Compound & System & Functional & Remark & Result \\
\hline
amorphous multicomponent oxide with In, Ga and Zn cations in a mole ratio of 4:1:1 & metal with a share of the trapped electrons at interstitial H (charge -1; with two electrons trapped on metals) & r2SCAN & such values missed their lab check; a learned potential made the glass; most sites may ionize in a larger cell; some sites include a lasting rearrangement of the glass; most sites are probably less stable than at charge +1 & mean absolute ⁶⁷Zn quadrupolar coupling constant C_Q over 4 sites where that atom is Zn 29.9 MHz; minimum absolute nuclear quadrupole coupling constant C_Q of zinc-67 among 4 sites where that atom is zinc 15.5 MHz; unsigned ⁶⁷Zn QCC (C_Q), max. over 4 Zn sites 47.3 MHz; 1σ spread in the magnitude of C_Q(⁶⁷Zn) across 4 Zn sites 15.1 MHz \\
amorphous In-Zn mixed oxide with a molar In-to-Zn ratio of 1:1 & nearest metal to an H on metal at an O vacancy holding one H (charge -1; with two electrons trapped on metals) & LAK on r2SCAN geometries & such values missed their lab check; a learned potential made the glass; most sites may ionize in a larger cell; some sites aren't minima in HSE06; most sites are probably less stable than at charge +1 & mean absolute ⁶⁷Zn quadrupolar coupling constant C_Q over 12 sites where that atom is Zn 22.9 MHz; minimum absolute nuclear quadrupole coupling constant C_Q of zinc-67 among 12 sites where that atom is zinc 8.4 MHz; unsigned ⁶⁷Zn QCC (C_Q), max. over 12 Zn sites 55.6 MHz; 1σ spread in the magnitude of C_Q(⁶⁷Zn) across 12 Zn sites 13.5 MHz \\
amorphous In-Zn mixed oxide with a molar In-to-Zn ratio of 5:1 & metal atom (of those within 4 Å) whose 1s level changes most at an O vacancy (charge +2) & r2SCAN & such values missed their lab check; a learned potential made the glass; some sites include a lasting rearrangement of the glass & mean absolute ⁶⁷Zn quadrupolar coupling constant C_Q over 6 sites where that atom is Zn 37.0 MHz; minimum absolute nuclear quadrupole coupling constant C_Q of zinc-67 among 6 sites where that atom is zinc 24.1 MHz; unsigned ⁶⁷Zn QCC (C_Q), max. over 6 Zn sites 55.0 MHz; 1σ spread in the magnitude of C_Q(⁶⁷Zn) across 6 Zn sites 10.2 MHz \\
low-density amorphous InGaZnO₄ (4.75 g/cm³) & nearest metal to an H on metal at an O vacancy holding one H (charge -1; with two electrons trapped on metals) & HSE06 on r2SCAN geometries & such values missed their lab check; a learned potential made the glass; some sites may ionize in a larger cell; most sites are probably less stable than at charge +1 & mean absolute ⁶⁷Zn quadrupolar coupling constant C_Q over 5 sites where that atom is Zn 31.9 MHz; minimum absolute nuclear quadrupole coupling constant C_Q of zinc-67 among 5 sites where that atom is zinc 18.7 MHz; unsigned ⁶⁷Zn QCC (C_Q), max. over 5 Zn sites 52.3 MHz; 1σ spread in the magnitude of C_Q(⁶⁷Zn) across 5 Zn sites 13.4 MHz \\